Computed values

crystal & symmetry & functional & remark & result \\
\hline
CaPt & #194 & r²SCAN & - & λ_dip (reflectance) 510 nm; dip reflectance 27 % \\
Mg₃Pt₃Al₂ & #193 & r²SCAN & metallic, and in good metals electrons carry most of the heat & bulk-to-shear modulus ratio 3.64; speed of sound (longitudinal) 4.25 km/s; transverse speed of sound 1.91 km/s; Debye-averaged speed of sound 2.15 km/s; θD 251 K; κL,min 0.69 W m-1 K-1 \\